Simulation summary

We ran HSE06 on a silver dopant on a zirconium site in monoclinic zirconium(IV) oxide (charge -2, spin 1/2, about C1 symmetry, nucleus: Zr with 7 O at 1.99 to 2.28 Å, 3.71 Å from the atom with the most spin) (remark: hardly checked against measurements for such a metal; the isotropic part is numerically unsure by about 3 MHz; the isotropic part lacks core polarization) and found that its isotropic ⁹¹Zr hyperfine coupling a is -9.57 MHz. We ran r2SCAN on HSE06 geometries on the strontium–tungsten complex (Sr(Hf)–W(Hf)) in hafnium zirconate (Pc) (polar orthorhombic phase, Hf and Zr in alternate (001) planes, charge +1, spin 1/2, about C1 symmetry, nucleus: Zr with 7 O at 2.02 to 2.33 Å, 2.1 Å from the atom with the most spin) (remark: this charge is never the stable one; the isotropic part is numerically unsure by about 3 MHz; the isotropic part lacks core polarization; in a test radical the isotropic part was over 25% off the all-electron value) and found that its isotropic ⁹¹Zr hyperfine coupling a is 12.5 MHz.